## CsAg2Br3 in No. 71
PBEsol results
electron effective mass: 0.26 m_e

## LaYRhNi in Amm2
HISS results
computed E_gap: 0.00 eV

## Ge9Si in R3m
PET-OMat-S (machine-learned potential) results
softest optical mode frequency at q = 0 (negative if unstable): 45.62 cm^-1

## In4BiSb3 in No. 215, +2.4% uniaxial strain along [001], other dimensions held
PBEsol results
computed E_gap: 0.00 eV

## CaCl4 in No. 2
DD-PBE0 results
computed E_gap: 5.01 eV

## β-YAl3 in R-3m
PET-OMat-S (machine-learned potential) results
atomic volume: 19.5 Å^3/atom

## Ti4TaCo3 in No. 123, -0.8% uniaxial strain along [110]
EAM (force field) results
softest optical mode frequency at q = 0 (negative if unstable): 77.80 cm^-1

## Cu4Zn2Si2Se5S3 in P1
r2SCAN results
atomic volume: 19.9 Å^3/atom

## Ta2TiN3 in No. 38
PBEsol results
atomic volume: 10.3 Å^3/atom

## CsSrP in No. 129
SCAN results
electron effective mass: 0.28 m_e

## Au7Cu in No. 225
HSE06 results
density of states within about 0.2 eV of the Fermi energy: 0.265 states/eV per atom

## Al4As3Sb in No. 25, +1% biaxial strain in the (001) plane, other dimensions held
HSE06 results
computed E_gap: 1.50 eV